With transition-state theory on ωB97M-V//r2SCAN+rVV10, we obtain for the etch step (*O)3Si(OH) + HF(g) → (*O)2SiF(OH) + *OH (HF breaking the Si-O back bond) on silanol-terminated alpha-cristobalite SiO2 (101) surface, 4.9 OH nm⁻², all single silanols (lateral cell area of 1.63 nm²) (remark: r2SCAN+rVV10 missed its lab check on barriers; a higher saddle may lie on the way) a log10 of the rate of passing over the activation barrier in s⁻¹ per available site, gas reactant at 1 Torr, 25 °C of -10.9, a log10 of the rate of passing over the activation barrier in s⁻¹ per available site, gas reactant at 1 Torr, 250 °C of -5.3, a log10 of the rate of passing over the activation barrier in s⁻¹ per available site, gas reactant at 1 Torr, 600 °C of -2.3, a common logarithm of the elementary-step rate constant in s⁻¹ at 25 °C, referenced to the adsorbed state of -10.4, a common logarithm of the elementary-step rate constant in s⁻¹ at 250 °C, referenced to the adsorbed state of -0.6 and a common logarithm of the elementary-step rate constant in s⁻¹ at 600 °C, referenced to the adsorbed state of 4.6.
Calculations on the reaction N-Ta(NtBu)(NEt2)2* + NH3 → N-Ta(NtBu)(NH2)(NEt2)* + HNEt2 (co-reactant's ligand exchange; following N-H* + Ta(NtBu)(NEt2)3 → N-Ta(NtBu)(NEt2)2* + HNEt2; the grafted Ta is bonded to one NH of the surface) on β-Si3N4(0001) surface with 6.0 NH2/nm² and 6.0 NH/nm² (1.50 nm² slab cell) with transition-state theory on rev-vdW-DF2//r2SCAN+rVV10 (remark: r2SCAN+rVV10 missed its lab check on barriers) yield a log10 of the gas-surface reaction rate in s⁻¹ per free site at a reactant gas pressure of 1 Torr and 100 °C of -4.2, a log10 of the gas-surface reaction rate in s⁻¹ per free site at a reactant gas pressure of 1 Torr and 200 °C of -2.9, a log10 of the gas-surface reaction rate in s⁻¹ per free site at a reactant gas pressure of 1 Torr and 300 °C of -2.0, a log10 of the gas-surface reaction rate in s⁻¹ per free site at a reactant gas pressure of 1 Torr and 400 °C of -1.3, a log k (base 10, s⁻¹) referenced to the adsorbed state, T = 100 °C of 1.5 and a log k (base 10, s⁻¹) referenced to the adsorbed state, T = 200 °C of 4.0.
With transition-state theory on rev-vdW-DF2//r2SCAN+rVV10, we obtain for the etch step (*Ge)(*Si)(*SiF)SiF + HF(g) → (*Si)(*SiF)SiF2 + *GeH (HF breaking the Si-Ge back bond; Ge in place of one of the site's Si neighbours) on Si(100)(2×1) with two F atoms per dimer (one on each Si) (periodic slab with a lateral area of 1.18 nm²) (remark: r2SCAN+rVV10 missed its lab check on barriers) a log₁₀[r(1 Torr, 25 °C)/s⁻¹] for reaction from the gas phase (r per free site) of -13.9, a log₁₀[r(1 Torr, 250 °C)/s⁻¹] for reaction from the gas phase (r per free site) of -6.7, a log₁₀[r(1 Torr, 600 °C)/s⁻¹] for reaction from the gas phase (r per free site) of -2.7, a decadic logarithm of the barrier-crossing rate constant in s⁻¹ from the adsorbed state at 25 °C of -9.6, a decadic logarithm of the barrier-crossing rate constant in s⁻¹ from the adsorbed state at 250 °C of -0.3 and a decadic logarithm of the barrier-crossing rate constant in s⁻¹ from the adsorbed state at 600 °C of 4.6.
With transition-state theory on rev-vdW-DF2//r2SCAN+rVV10, we obtain for the reaction SiHCl3(g) → SiHCl2* + Cl* (dissociative adsorption) at two neighbouring rebonded atoms at a step's foot (bare Ge and bare Ge) on otherwise H-covered Si(001)-2×1 with rebonded SB steps (4.73 nm² cell) (remark: r2SCAN+rVV10 missed its lab check on barriers) a log10 of the gas-surface reaction rate in s⁻¹ per free site at a reactant gas pressure of 1 Torr and 400 °C of 3.1, a log10 of the gas-surface reaction rate in s⁻¹ per free site at a reactant gas pressure of 1 Torr and 600 °C of 2.8, a log10 of the gas-surface reaction rate in s⁻¹ per free site at a reactant gas pressure of 1 Torr and 800 °C of 2.6, a log10 of the gas-surface reaction rate in s⁻¹ per free site at a reactant gas pressure of 1 Torr and 1000 °C of 2.5, a log k (base 10, s⁻¹) referenced to the adsorbed state, T = 400 °C of 11.3 and a log k (base 10, s⁻¹) referenced to the adsorbed state, T = 600 °C of 11.4.
Calculations on the reaction C2H2(g) → C2H2* (addition to dangling bonds; one C atom bonds to each site) at two neighbouring top atoms (bare C and bare C) on (111) surface of diamond covered with hydrogen except at the reaction site (0.88 nm² slab cell) with transition-state theory on RPBE//r2SCAN+rVV10 (remark: r2SCAN+rVV10 missed its lab check on barriers; a spin crossing wasn't calculated; a structure isn't fully relaxed; its electronic state is in doubt) yield a log10 of the gas-surface reaction rate in s⁻¹ per free site at a reactant gas pressure of 1 Torr and 700 °C of 1.6, a log10 of the gas-surface reaction rate in s⁻¹ per free site at a reactant gas pressure of 1 Torr and 900 °C of 2.0 and a log10 of the gas-surface reaction rate in s⁻¹ per free site at a reactant gas pressure of 1 Torr and 1100 °C of 2.3.
Calculations on the reaction H(g) + SiH2Cl* → SiH2* + HCl(g) (abstraction by a radical) at a surface C atom on otherwise H-covered 4H-SiC(000-1) (a neighbouring C bears H, 0.98 nm² cell) with transition-state theory on HSE06-D3(BJ)//r2SCAN+rVV10 with a ωB97M-V cluster correction (remark: r2SCAN+rVV10 missed its lab check on barriers) yield a log10 of the pseudo-first-order rate constant (s⁻¹) for reaction of a free site with the gas at 1 Torr and 1100 °C of 2.5, a log10 of the pseudo-first-order rate constant (s⁻¹) for reaction of a free site with the gas at 1 Torr and 1350 °C of 3.0 and a log10 of the pseudo-first-order rate constant (s⁻¹) for reaction of a free site with the gas at 1 Torr and 1600 °C of 3.3.
With transition-state theory on HSE06-D3(BJ)//r2SCAN+rVV10, we obtain for the reaction NH3(g) + CH3* → NH2* + CH4(g) (exchange with a surface group; the molecule's H atom bonds to the surface group's C atom, and the rest of the molecule stays on the surface) at a surface Ga atom on otherwise clean GaN(10-10) at ε_∥ = +3.0% (adjacent N-H group, surface supercell of 1.40 nm²) (remark: not checked against measurements) a log10 of the gas-surface reaction rate in s⁻¹ per free site at a reactant gas pressure of 1 Torr and 700 °C of 1.8, a log10 of the gas-surface reaction rate in s⁻¹ per free site at a reactant gas pressure of 1 Torr and 900 °C of 1.9, a log10 of the gas-surface reaction rate in s⁻¹ per free site at a reactant gas pressure of 1 Torr and 1100 °C of 2.1, a log k (base 10, s⁻¹) referenced to the adsorbed state, T = 700 °C of 5.5, a log k (base 10, s⁻¹) referenced to the adsorbed state, T = 900 °C of 6.9 and a log k (base 10, s⁻¹) referenced to the adsorbed state, T = 1100 °C of 7.9.
With transition-state theory on r2SCAN+rVV10, we obtain for the ligand transfer F* + HBr → Br* + HF, which hands Br to a top Al atom (originally bonded to 3 O and 3 F) on fluorinated α-Al2O3(0001) with 15.3 F/nm² (lateral cell area of 1.37 nm²) (remark: this method missed its lab check on barriers; a lower path may exist) a log10 of the rate of passing over the activation barrier in s⁻¹ per available site, gas reactant at 1 Torr, 150 °C of -37.5, a log10 of the rate of passing over the activation barrier in s⁻¹ per available site, gas reactant at 1 Torr, 250 °C of -29.8, a log10 of the rate of passing over the activation barrier in s⁻¹ per available site, gas reactant at 1 Torr, 350 °C of -24.5, a common logarithm of the elementary-step rate constant in s⁻¹ at 150 °C, referenced to the adsorbed state of -30.1 and a common logarithm of the elementary-step rate constant in s⁻¹ at 250 °C, referenced to the adsorbed state of -22.2.
Calculations on the reaction (O)2Zr(C5H5)(NMe2)* + H2O → (O)2Zr(C5H5)(OH)* + HNMe2 (co-reactant's ligand exchange; following O-H* + ZrCp(NMe2)3 → O-Zr(C5H5)(NMe2)2* + HNMe2 and then O-H* + O-Zr(C5H5)(NMe2)2* → (O)2Zr(C5H5)(NMe2)* + HNMe2; the grafted Zr is bonded to three O of the surface) on monoclinic ZrO2(-111) ALD starting surface with 4.5 bridging hydroxyls (OH) per nm² (1.33 nm² slab cell) with transition-state theory on HSE06-D3(BJ)//r2SCAN+rVV10 (remark: r2SCAN+rVV10 missed its lab check on barriers) yield a log10 of the gas-surface reaction rate in s⁻¹ per free site at a reactant gas pressure of 1 Torr and 300 °C of 4.7, a log10 of the gas-surface reaction rate in s⁻¹ per free site at a reactant gas pressure of 1 Torr and 400 °C of 4.4, a log k (base 10, s⁻¹) referenced to the adsorbed state, T = 100 °C of 2.0, a log k (base 10, s⁻¹) referenced to the adsorbed state, T = 200 °C of 4.4, a log k (base 10, s⁻¹) referenced to the adsorbed state, T = 300 °C of 6.0 and a log k (base 10, s⁻¹) referenced to the adsorbed state, T = 400 °C of 7.1.
With transition-state theory on ωB97M-V//r2SCAN+rVV10 with a CCSD(T) cluster correction, we obtain for the reaction SnH4(g) + H* → SnH3* + H2(g) (exchange with a surface group; the two bonds swap partners) at a surface Ge atom on Ge(110)-H surface (1.36 nm² slab cell) (remark: not checked against measurements) a log10 of the gas-surface reaction rate in s⁻¹ per free site at a reactant gas pressure of 1 Torr and 300 °C of -14.2, a log10 of the gas-surface reaction rate in s⁻¹ per free site at a reactant gas pressure of 1 Torr and 400 °C of -11.6, a log10 of the gas-surface reaction rate in s⁻¹ per free site at a reactant gas pressure of 1 Torr and 500 °C of -9.6, a log k (base 10, s⁻¹) referenced to the adsorbed state, T = 300 °C of -6.5, a log k (base 10, s⁻¹) referenced to the adsorbed state, T = 400 °C of -3.7 and a log k (base 10, s⁻¹) referenced to the adsorbed state, T = 500 °C of -1.6.
With transition-state theory on r2SCAN+rVV10, we obtain for the reaction H2 → H* + H* (dissociative adsorption) on bare a-InGaZnO4 (periodic cell with a 1.16 nm² cross section) (remark: this method missed its lab check on barriers; one patch of a glass that a learned potential made) a log10 of the pseudo-first-order rate constant (s⁻¹) for reaction of a free site with the gas at 1 Torr and 100 °C of 3.9, a log10 of the pseudo-first-order rate constant (s⁻¹) for reaction of a free site with the gas at 1 Torr and 200 °C of 3.8, a log10 of the pseudo-first-order rate constant (s⁻¹) for reaction of a free site with the gas at 1 Torr and 300 °C of 3.7, a log10 of the pseudo-first-order rate constant (s⁻¹) for reaction of a free site with the gas at 1 Torr and 400 °C of 3.7, a decadic logarithm of the unimolecular rate constant (s⁻¹) for reaction of the adsorbed complex at 100 °C of 9.4 and a decadic logarithm of the unimolecular rate constant (s⁻¹) for reaction of the adsorbed complex at 200 °C of 9.8.
Calculations on the reaction Al(CH3)3(g) + H* → Al(CH3)2* + CH4(g) (exchange with a surface group; the molecule's C atom bonds to the surface group's H atom, and the rest of the molecule stays on the surface) at a surface P atom on H-covered, 2×2-reconstructed InP(001) surface (dimers with one H each, 1.39 nm² simulation cell) with transition-state theory on r2SCAN+rVV10 (remark: not checked against measurements) yield a log10 of the gas-surface reaction rate in s⁻¹ per free site at a reactant gas pressure of 1 Torr and 400 °C of 1.8, a log10 of the gas-surface reaction rate in s⁻¹ per free site at a reactant gas pressure of 1 Torr and 550 °C of 1.5, a log10 of the gas-surface reaction rate in s⁻¹ per free site at a reactant gas pressure of 1 Torr and 700 °C of 1.4, a log k (base 10, s⁻¹) referenced to the adsorbed state, T = 400 °C of 6.5, a log k (base 10, s⁻¹) referenced to the adsorbed state, T = 550 °C of 7.6 and a log k (base 10, s⁻¹) referenced to the adsorbed state, T = 700 °C of 8.4.
Calculations on the reaction SiH4(g) → SiH3* + H* (dissociative adsorption; SiH3 goes to the Al atom and H to the N atom) at two top atoms that surface each other across a trough (bare Al and bare N) on clean AlN (10-10) (1.23 nm² slab cell) with transition-state theory on HSE06-D3(BJ)//r2SCAN+rVV10 (remark: r2SCAN+rVV10 missed its lab check on barriers) yield a log10 of the gas-surface reaction rate in s⁻¹ per free site at a reactant gas pressure of 1 Torr and 1100 °C of 3.8, a log10 of the gas-surface reaction rate in s⁻¹ per free site at a reactant gas pressure of 1 Torr and 1350 °C of 3.8, a log10 of the gas-surface reaction rate in s⁻¹ per free site at a reactant gas pressure of 1 Torr and 1600 °C of 3.9, a log k (base 10, s⁻¹) referenced to the adsorbed state, T = 1100 °C of 10.6, a log k (base 10, s⁻¹) referenced to the adsorbed state, T = 1350 °C of 10.9 and a log k (base 10, s⁻¹) referenced to the adsorbed state, T = 1600 °C of 11.1.
With transition-state theory on RPBE//r2SCAN+rVV10, we obtain for the reaction SiH4(g) → SiH3* + H* (dissociative adsorption) at the two atoms of one dimer (bare Si and bare Si) on bare Si0.75Ge0.25(001)-2×1 surface (2.41 nm² slab cell) (remark: r2SCAN+rVV10 missed its lab check on barriers; one random arrangement of the alloy) a log10 of the gas-surface reaction rate in s⁻¹ per free site at a reactant gas pressure of 1 Torr and 400 °C of -0.1, a log10 of the gas-surface reaction rate in s⁻¹ per free site at a reactant gas pressure of 1 Torr and 600 °C of 0.6, a log10 of the gas-surface reaction rate in s⁻¹ per free site at a reactant gas pressure of 1 Torr and 800 °C of 1.1 and a log10 of the gas-surface reaction rate in s⁻¹ per free site at a reactant gas pressure of 1 Torr and 1000 °C of 1.5.